Calculated properties

* NaLuO₂ in #166: an optimally tuned hybrid with spin-orbit coupling calculated band gap 6.66 eV
* AgGa₅Te₈ in #111: HSE06 calculated band gap 1.02 eV
* Ga₂SiS in #122: HSE06 calculated band gap 2.10 eV
* CaAg₁₀Al₂ in #69: r²SCAN calculated band gap 0.00 eV
* lithium samarium molybdate in #13: HSE06 (remark: 4f levels left out) calculated band gap 4.59 eV
* Ba4BiAsO in I4mm: r²SCAN calculated band gap 0.94 eV
* ordered Mg₀.₈Zn₀.₂Se in #160: HSEsol calculated band gap 2.95 eV
* rock-salt calcium sulfide in #225: HSE06+D3 calculated band gap 3.29 eV [expt.: band gap = 4.41 eV]
* sodium tellurite in #147: HSE06 calculated band gap 4.57 eV
* LiGe₃SbTe₅ in #160: HSE06 calculated band gap 1.01 eV
* Ga₂GeS in #122: DD-r2SCANH with spin-orbit coupling calculated band gap 1.49 eV
* Cs₂Cu₂Sb₂Se₅ in #2: r2SCAN+rVV10 calculated band gap 0.95 eV